A C atom (bonded to 3 H and C; one of 8 alike) of intact adsorbed Ti(OiPr)4 on HfO₂(-111) (monoclinic, hydroxylated, 2.3 terminal OH nm⁻² + 2.3 bridging OH nm⁻²) (adsorbed at an areal density of 0.57/nm²) was studied in PBEsol ΔSCF on r2SCAN+rVV10 geometries (remark: its lab check passed, but had no case like this), where its C 1s BE (vs. E_vac of the adsorbate-free surface, one-point calibration to experiment) equals 289.73 eV.

Within HSE06-D3(BJ)//r2SCAN+rVV10, the etch step (*Ge)2(*GeH)Ge• + PF5(g) → (*Ge)2(*GeH)GeF + PF4(g) (the dangling bond taking F from PF5) on hydrogen-passivated Ge(100)-2×1 surface with one hydrogen atom on each dimer atom (1.28 nm² slab model) (remark: this method missed its lab check on barriers; a state is metallic, and so sensitive to the k-mesh; its electronic state is in doubt; other bonds change too; semilocal DFT tends to lower or remove radicals' barriers) is found to have an activation energy from the adsorbed state of 0.83 eV, a transition-state energy relative to the separated reactants of 0.62 eV, an activation energy of the reverse reaction starting from the adsorbed products of 0.61 eV and an overall energy barrier (largest increase from any state to a subsequent one, including desorption) of 0.96 eV.

Within rev-vdW-DF2, CH₂ adsorbed on Ru(0001) precovered with 1.3 cod per nm² (1.59 nm² cell, cod: 1,5-cyclooctadiene) (remark: this method missed its lab check on clean surfaces) is found to have a formation energy relative to CH₄(g) and H₂(g) of 0.47 eV.

Within r2SCAN with semicore states, an O atom (bonded to 1 In and 2 Ga at 1.81 to 2.08 Å) in amorphous In-Ga-Zn oxide (In:Ga:Zn = 1:4:1) (defect-free, quenched sample 6) (remark: such values missed their lab check; a learned potential made the glass) is found to have a ¹⁷O quadrupole coupling C_Q (eQV_zz/h) of 4.47 MHz.

the reaction Si2Cl6* → SiCl2SiCl3* + Cl* on Si-terminated tetragonal MoSi2(112) precovered with 3.0 (Cp) per nm² (lateral cell area: 1.65 nm²) was studied in rev-vdW-DF2 (remark: the layer rearranges into a higher form than its reference, and a lower one may exist; the search may have missed a lower arrangement of the layer), where its d(Si–Cl) at the transition state for the bond being cleaved equals 2.70 angstrom, its modulus of the imaginary harmonic frequency of the transition structure on a rigid slab equals 57 cm-1, its net Bader charge of the adsorbate at the transition state equals -0.80 e and its ZPE correction to the forward barrier equals -0.05 eV.

A Te_P-Zn_Ga pair in gallium phosphide GaP (charge 0, atom: Te with 3 Ga at 2.61 Å and 1 Zn at 2.65 Å, part of the defect) was studied in r2SCAN ΔSCF (remark: such values missed their lab check, which had only other elements; one k-point can split like atoms by about 0.3 eV), where its Te 3d binding energy minus that of tellurium substituting for phosphorus in charge state +1 equals -0.52 eV, its initial-state Te 3d binding-energy shift with respect to the Te_P defect with charge +1 equals -0.55 eV and its final-state screening term in ΔE_B(Te 3d) relative to Te_P(q = +1) equals 0.03 eV.

The band of the bend of OH bonded to C and Hf (the lower in wavenumber of 2 such; one mode per cell) at the reacting site after the step O-HfCl3* + glycol → O-HfCl2(OCH2CH2OH)* + HCl (earlier: HfCl4 binds at O-H and loses Cl as HCl) on (101)-oriented alpha-cristobalite SiO₂ with 4.9 Q3 Si-OH surface sites per nm² (A_cell = 1.6 nm²) was studied in r2SCAN+rVV10 (remark: such values missed their lab check in r2SCAN+rVV10; the product may have lower forms; less sure, as it couples to atoms that were held), where its ω_harm equals 442 cm-1.

Within r2SCAN ΔSCF, N on C's site next to S on C's site in 4H-SiC (P63mc) (4H polytype, charge +1, on the C site with 4 Si at 1.88 to 1.90 Å and the C site with 4 Si at 1.89 Å, atom: N with 4 Si at 1.82 to 2.06 Å, part of the defect) (remark: such values missed their lab check) is found to have a N 1s binding energy minus that of nitrogen substituting for carbon in charge state +1 of -0.86 eV, an initial-state N 1s binding-energy shift with respect to the N_C defect with charge +1 of -0.65 eV and a final-state screening term in ΔE_B(N 1s) relative to N_C(q = +1) of -0.21 eV.

monoclinic P21/c Hf₀.₂₅Zr₀.₇₅O₂ with 6.25% cation-site Sr doping and 3.12% of O sites vacant for charge compensation (fully relaxed, single Zr₂₃Hf₇Sr₂O₆₂ SQS) was studied in r2SCAN+rVV10 (remark: not checked against measurements), where its computed VBM–CBM gap (counting any defect levels) equals 4.10 eV.

Within r²SCAN, a Sn_Ga-V_Ga pair in indium gallium zinc oxide InGaZnO₄ (P2/m, No. 10) (cation-ordered cell, M = 1 μB at charge +1, M = 2 μB at charge 0, metastable structure in charge state +1) (remark: may be a broken-symmetry spin state; one charge is never the lowest (negative U); the spin is unsure; one charge would lose its carrier to a band; this method missed its lab check) is found to have a (1+/0) defect level above the top of the valence band of -0.14 eV and a (1+/0) defect level below the bottom of the conduction band of 1.94 eV.

A Si atom (in ClSi; bonded to Cl, and to 2 N of the surface) of reacted SiCl2 (split into ClSi (on N and Ta) and Cl (on Ta)) on structurally distorted (100)-oriented cubic TaN with a bare surface (adsorbed at an areal density of 0.65/nm²) was studied in PBEsol ΔSCF on r2SCAN+rVV10 geometries (remark: its lab check passed, but had no case like this; the thin slab distorts; the surface is metastable, as it has a lower form; includes a rearrangement of the slab; the slab is probably too thin, so it may be 0.4 eV off; other products may be lower), where its Si 2p3/2 core-level binding energy (CLBE, Fermi-level reference, aligned to one measured peak) equals 100.54 eV.

Within PBEsol on HSE06 geometries, a Mg_Hf-Hᵢ pair in ordered Hf₀.₅Zr₀.₅O₂ (Pc, No. 7) (polar orthorhombic phase, Hf and Zr in alternate (001) planes, charge 0, spin 1/2, about C1 symmetry, nucleus: O with 2 Zr at 2.05 to 2.14 Å and 1 Hf at 2.15 Å, 2.78 Å from the atom with the most spin) (remark: this charge is never the stable one) is found to have a Fermi contact hyperfine coupling a_iso of ¹⁷O of -3.96 MHz, an A_dip(¹⁷O) (A∥ = A_iso + 2A_dip) of -4.78 MHz, a ¹⁷O NQCC of 1.91 MHz and a spin density integrated over the atom's Voronoi cell of 0.028 electrons.

AlSb (F-43m) with Cd on 1.56% of the Al sites (2.7×10²⁰ cm⁻³) (periodic array of neutral dopants, at the undoped r2SCAN+rVV10 lattice, no spin-orbit coupling) was studied in TASK on r2SCAN geometries (remark: not checked against measurements), where its height of the L valley above the bottom of the conduction band in the pure host equals 0.373 eV, its L-valley energy shift with respect to the CB edge due to doping equals -0.006 eV, its conduction band energy at the Γ point with respect to the CBM in the pristine host equals 0.956 eV and its dopant-induced change in the offset of the zone-center conduction valley from the band edge equals -0.001 eV.

the CH₃CCH₂* → CH₂CCH₂* + H* step on a η2-CuAl(001) slab with Al/Cu termination, Miller indices referred to axes b < c < a was studied in rev-vdW-DF2 (remark: this method missed its lab check), where its energy barrier for the surface reaction from the adsorbed initial state equals 0.73 eV.

The reaction HBr(g) → Br(surface) + 1/2 H2(g) on initially unpassivated GaAs(110) with bromine adsorbed to an areal density of 3.0 atoms/nm² (A = 1.35 nm² per surface cell) was studied in RPBE//r2SCAN+rVV10 (remark: r2SCAN+rVV10 missed its lab check on metals; a rebuilt layer, which a real surface needn't reach), where its ΔE_r averaged over coverage from 0 to this value equals -0.75 eV.

Within r2SCAN+rVV10//rev-vdW-DF2, the reaction Hf(CH3O)* → Hf* + CH3O* on Hf/N-terminated HfN(100) (remark: this method puts whole depositions too far uphill) is found to have a ΔE_rxn (species adsorbed separately) of 0.78 eV.